Calculated properties

1. Sr2Mn2OS2F2 in I4/mmm: vdW-DF2 highest spin moment of any atom 4.166 Bohr magnetons
2. GaAl2BSb4 in R3m: GGA-PBEsol (remark: without LO-TO splitting) highest optical phonon frequency at Γ 550 cm⁻¹
3. NbNi4Ga in C2/m, +2% biaxial strain in (010), no Poisson relaxation: r²SCAN lowest zone-center optical phonon frequency (negative if imaginary) 103.3 cm⁻¹
4. Y3Lu3Al2O2 in Fmmm: r²SCAN ΔEf -1.5 eV per atom
5. Ti3Pt4 in I4/mmm, -1.6% uniaxial deformation along [100]: r2SCAN+SOC N(E) within ~0.2 eV of EF 0.721 states/eV per atom
6. CsK2InCl6 in R3: GGA-PBEsol theoretical electronic band gap 3.8 eV
7. Sc2VZnN in P4/mmm: GGA-PBEsol (remark: without LO-TO splitting) highest optical phonon frequency at Γ 677 cm⁻¹
8. epsilon-FeSi in P213, +3% biaxial strain in the (001) plane, other dimensions held: GGA-PBEsol strain-induced change in total energy 30.61 meV atom⁻¹, ⟨σ∥⟩ (tension positive) 14.26 GPa
9. TiZrTaSe6 in P3m1: rVV10 lowest zone-center optical phonon frequency (negative if imaginary) 21.35 cm⁻¹
10. CaYGe2 in Amm2, on the lattice of CaYSi2: HSE theoretical electronic band gap 0.0 eV
11. PoSe2 in C2/m: r2SCAN+D3(BJ) highest Γ-point phonon frequency of the simulation cell 201.0 cm⁻¹
12. CoAgTe4 in P2/m, at a pressure of 0.5 GPa: SevenNet-l3i5 (machine-learned potential) (remark: without LO-TO splitting) highest optical phonon frequency at Γ 230 cm⁻¹